DFT results

Q: What does HSE06 give for Rb3K11Se3P4O16 (P1)?
A: The calculated electronic band gap is 2.12 eV.

Task: estimate the r2SCAN result for RuIn2O5 (Pnma).
Answer: mean atomic volume 12.4 Å³/atom

Task: estimate the r2SCAN+rVV10 result for Cr2SnBi4 (P-1).
Answer: maximum on-site magnetic moment 2.88 μ_B, spontaneous magnetization 0.00 T and unsigned degree of spin polarisation at EF 0.00 %

Q: What does r2SCAN+rVV10 give for Ni3MoAs3 (Pmm2)?
A: The mean atomic volume is 13.8 Å³/atom.

Task: estimate the r2SCAN result for Ba2GaO3 (P21).
Answer: mean atomic volume 20.0 Å³/atom

Q: What does r2SCAN+rVV10 give for VMn2Te5 (C2/m)?
A: The total magnetic moment per atom is 1.14 μB/atom.

Q: What does r2SCAN give for Ba3Sb2P4 (P21)?
A: The density is 4.64 g/cm^3, the energy relative to competing phases is 54 meV per atom and the energy of cohesion is 3.67 eV per atom.

Q: What does r2SCAN+rVV10 give for NbPTe3Se (P-1) (remark: the magnetic order is undecided)?
A: The total magnetic moment per atom is 0.00 μB/atom.

Task: estimate the HSE06+D3 result for Bi4As2S3 (Pnma).
Answer: heat of formation -0.20 eV per atom

Q: What does r2SCAN+U give for VSr2O4 (I4/mmm)?
A: The maximum on-site magnetic moment is 0.77 μ_B, the spontaneous magnetization is 0.00 T and the energy of the lowest non-ferromagnetic order relative to the ferromagnetic state is -9.5 meV per magnetic atom.

Q: What does r2SCAN+rVV10 give for Ti2CoTe5 (P3m1)?
A: The mean atomic volume is 25.8 Å³/atom.

Task: estimate the r2SCAN+U result for Li4Mn2C3O15 (R3c).
Answer: heat of formation -1.54 eV per atom

Task: estimate the r2SCAN result for NbSrO2 (I4/mmm).
Answer: mean atomic volume 15.2 Å³/atom

Task: estimate the r2SCAN result for Ta4Si3 (P4/mbm).
Answer: heat of formation -0.51 eV per atom

Task: estimate the r2SCAN result for Tl5Si2 (P-3m1).
Answer: density 9.05 g/cm^3, energy relative to competing phases 33 meV per atom, energy of cohesion 2.79 eV per atom and DOS at the Fermi level 0.34 per eV per atom

Q: What does r2SCAN give for WCrCoCaSe6 (P-1) (remark: the magnetic order is undecided)?
A: The maximum on-site magnetic moment is 3.00 μ_B, the spontaneous magnetization is 0.11 T, the unsigned degree of spin polarisation at EF is 29 % and the energy of the lowest non-ferromagnetic order relative to the ferromagnetic state is -9 meV per magnetic atom.